PBE+D3 run on BaHCl (barium hydride chloride), slab model of the (100) surface, ~9 Å thick finished: EA = 1.26 eV
GGA-PBE run on wurtzite AlAs (P63mc), (10-10) surface, 7.0 Å film finished: EA = 3.77 eV; vs measured: AlAs (F-43m): electron affinity 3.5 eV (approximate value)
GGA-PBE run on tetragonal AgTcO₄ (silver pertechnetate) (I4₁/a, tetragonal), (001) surface plane, 11.1 Å thick film finished: EA = 5.71 eV
r²SCAN run on Al2O3 (R3m), (11-20) surface, 6.0 Å film finished: EA = 2.09 eV; vs measured: Al2O3 (phase not stated): electron affinity 1.92 eV
PBE+D3(BJ) run on Sn₂Ge₂Se₅S₃, two-dimensional crystal (remark: doubtful) finished: EA = 5.60 eV
LDA run on ZrO2 (P42/nmc), (100) surface, 7.1 Å film finished: EA = 2.63 eV; vs measured: ZrO2 (phase not stated): electron affinity 2.5 eV
r²SCAN+D3(BJ) run on hexagonal WSeTe (P6₃mc, hexagonal), two-dimensional crystal, 1-layer (remark: doubtful) finished: EA = 4.01 eV
PBE+D3(BJ) run on orthorhombic NaSbSeTe (Pmn2₁, orthorhombic), two-dimensional crystal, 2 monolayers finished: EA = 4.47 eV